When the tetragonal Li2SrGeS4(100) surface (I-42m) (6.5 Å film) is calculated with r2SCAN meta-GGA, the EA is 3.61 eV.
We ran r2SCAN meta-GGA on Zr substituting for V in Sc2VNi9 (P4/mmm) (1 in 4) and found that its a is 3.630 Å, its c-axis length is 10.93 Å, its average distance from the dopant site to its 12 nearest neighbors is 2.587 Å and its relative change in volume per atom is 1.428 %.
We ran DFT (PBEsol) on a neutral missing gallium atom in tetragonal ScZn2Ga (P4/mmm) (32-atom cell, from the pure elements) and found that its energy of formation is 1.91 eV.
When tetragonal NaCu2N (P4/mmm) is calculated with HSE06 hybrid DFT (remark: doubtful: it includes the strain energy of another functional's geometry), the alloy formation enthalpy from the Pm-3m parent compounds Cu3N and Na3N is -178.9 meV per atom.
When hexagonal Y3Ni2AuIn3 (P-62m) is calculated with AM05, the average DOS within approximately ±0.2 eV of the Fermi level is 0.669 states/eV per atom.
We ran PBEsol+DMFT on Al substituting for Si in CuSiO3 (Pmma) (12.5% Al) (remark: not the ground state) and found that its max. long-lived d moment (PM state) is 0.833 μ_B and its max. d-shell μ_inst is 0.932 μ_B.
When Co substituting for In in In2Si2O7 (C2/m) (1 in 6) is calculated with DFT (PBEsol), the computed HOMO-LUMO gap is 0.109 eV.
We ran DFT (PBEsol) on Mg substituting for Fe in Fe3Ge (Pm-3m) (1 in 24) and found that its average DOS within approximately ±0.4 eV of the Fermi level is 0.938 states/eV per atom, its spin polarisation in the vicinity of the Fermi level is -50.78 %, its total spin moment ms of the cell is 46.56 μ_B and its highest spin moment of any atom is 2.207 μ_B.